formula  symmetry  system  theory  remark  result
AlIrTaLi  F-43m, No. 216  (001)-plane biaxial strain: +1.5%  DFT-HSE06  -  calculated band gap 0.95 eV
ordered Cd0.75Zn0.25Se0.75Te0.25  Pm, No. 6  (010)-plane biaxial strain: -0.8%  DFT-HSE06  without LO-TO splitting  highest zone-center phonon 209 cm⁻¹
NbRh3  Pm-3m  +3% biaxial strain in the (110) plane, other dimensions held  r²SCAN-L  -  density of states within about 0.2 eV of the Fermi level 0.667 states/eV per atom; mean Fermi velocity 4.600 10⁵ m/s; energy relative to the unstrained cell 45.07 meV/atom; mean in-plane stress, positive in tension 15.56 GPa
CdMg3S3Se  R3m  -  sX-LDA  -  calculated smallest direct gap 2.759 eV
MgSrS2O8  R-3, No. 148  -  DFT (LDA)  -  volume 10.9 Å³ per atom
Al3As2Sb  Imm2  -  DFT-HSE06  -  calculated band gap 1.71 eV
chalcopyrite CuGaTe2  I-42d  +1.5% uniaxial strain along [001]  DFT-r2SCAN  -  lowest optical phonon at the zone centre (negative if imaginary) 60.20 cm⁻¹
wurtzite GaP  P63mc  -  DFT-r2SCAN  -  highest zone-centre vibration of the computed cell 386.2 cm⁻¹
InMn4Nb  F-43m, No. 216  -  MACE-MPA-0 (machine-learned potential)  -  lowest optical phonon at the zone centre (negative if imaginary) 81.47 cm⁻¹
Ca4HfGe3O12  P-1  -  DFT-HSE06  -  calculated smallest direct gap 5.044 eV
ordered In0.2Ga0.8Sb  R3m, No. 160  at p = 1.5 GPa  DFT-r2SCAN  -  change in volume -2.743 %
TiWN2  Pmm2  -  PET-OMAD-S (machine-learned potential)  -  bulk modulus 313 GPa
AlWMoTi  P4mm, No. 99  -  DFT-PBEsol  -  elastic constant C13 143.4 GPa; elastic constant C33 247.7 GPa; elastic constant C44 116.5 GPa; Drude plasma energy (mean over directions) 3.192 eV; Drude plasma energy (in the basal plane) 3.575 eV; Drude plasma energy (along c) 2.237 eV
Mo3TiZr2N6  P312, No. 149  -  r²SCAN+SOC  -  formation energy -1.04 eV per atom
SrZn2O3  Immm  -  HLE17  -  hole mass (harmonic mean over directions) 1.245 m_e
Ga2ZrGe  I4/mmm, No. 139  -  DFT-PBEsol  -  lowest optical phonon at the zone centre (negative if imaginary) 62.65 cm⁻¹; resistivity from phonons at 300 K (in the basal plane) 28.49 μΩ cm; resistivity from phonons at 300 K (along c) 26.41 μΩ cm; electron-phonon coupling constant λ 0.726; electrons' mean free path at 300 K 4.142 nm